DFT results

IrTe3 (Im-3, cubic), (110) face
functional: r²SCAN+rVV10
work function Φ: 4.4 eV

Hf3TiWC4 (Cm, monoclinic), (010) face
functional: r²SCAN
work function Φ: 3.8 eV

CsLa4Zn2GeAsO5 (P2/m, monoclinic), (001) face
functional: r²SCAN
work function Φ: 1.7 eV

Ti6Ru6OsAl (C2/m, monoclinic), (010) face
functional: r²SCAN
work function Φ: 4.6 eV

dimolybdenum phosphide (P2_1/m, monoclinic), (10-1) face
functional: r²SCAN
work function Φ: 4.4 eV

Ta5W4C10 (P-1, triclinic), (120) face
functional: r²SCAN
work function Φ: 4.0 eV

Ni4Pt7 (P-1, triclinic), (1-20) face
functional: r²SCAN
work function Φ: 5.3 eV

B2 ruthenium aluminide, (210) face
functional: r²SCAN
work function Φ: 4.3 eV

Nb3Se2S4 (P4_2/n, tetragonal), (100) face
functional: GGA-PBEsol
work function Φ: 5.1 eV

AcRhSi3 (I4mm, tetragonal), (110) face
functional: r²SCAN
work function Φ: 3.8 eV

ScZr2N2 (R-3m, rhombohedral), (01-15) face
functional: r²SCAN+rVV10
work function Φ: 3.2 eV

Sc2CoGa (Fm-3m, cubic), (331) face
functional: r²SCAN
work function Φ: 3.8 eV

Nb2Ni5Cu (P4/mmm, tetragonal), (112) face, ISPIN = 1
functional: r²SCAN
work function Φ: 4.7 eV

α-zirconium monosilicide (Pnma, orthorhombic), (211) face
functional: r²SCAN
work function Φ: 3.7 eV

CsPd3 (R-3, rhombohedral), (0001) face
functional: r²SCAN
work function Φ: 1.8 eV

TaNb (P4_2/mmc, tetragonal), (212) face
functional: r²SCAN
work function Φ: 3.8 eV

HfZr2Si (P4_2/n, tetragonal), (211) face
functional: r²SCAN
work function Φ: 4.0 eV

W3Ru2SiC (Fd-3m), (100) surface
functional: r²SCAN
work function Φ: 4.3 eV

hafnium diantimonide (I4/mcm, tetragonal), (312) face
functional: r²SCAN+rVV10
work function Φ: 4.7 eV

GdRu2Si (Cmcm), (110) surface
functional: r²SCAN
work function Φ: 3.5 eV

Nb35ReN18 (Cm, monoclinic), (010) face
functional: r²SCAN
work function Φ: 3.9 eV

W3Al (P4/nmm, tetragonal), (001) face
functional: r²SCAN
work function Φ: 3.3 eV

ScHf8TiN12 (C2/m, monoclinic), (132) face
functional: r²SCAN
work function Φ: 2.6 eV

NaZr2TaC2O2 (R-3m, rhombohedral), (0001) face
functional: r²SCAN
work function Φ: 2.6 eV

MoN2 (R-3m), (10-14) surface
functional: r²SCAN+rVV10
work function Φ: 6.2 eV

VGaAl2 (I-4m2, tetragonal), (111) face
functional: r²SCAN+rVV10
work function Φ: 4.3 eV

TlCoRhO4 (P2_1/m, monoclinic), (001) face
functional: r²SCAN
work function Φ: 4.3 eV

ScHf5N4 (C2/m, monoclinic), (201) face
functional: r²SCAN
work function Φ: 4.0 eV

SrRu2O4 (P2_1/m, monoclinic), (101) face
functional: r²SCAN
work function Φ: 3.9 eV

Ti8O15 (C2/m, monoclinic), (010) face
functional: r²SCAN
work function Φ: 4.0 eV

Ti5Ge4 (Pnma, orthorhombic), (101) face
functional: GGA-PBEsol
work function Φ: 4.2 eV

BaLaPd4GeSi3 (P4/mmm, tetragonal), (113) face
functional: r²SCAN
work function Φ: 3.7 eV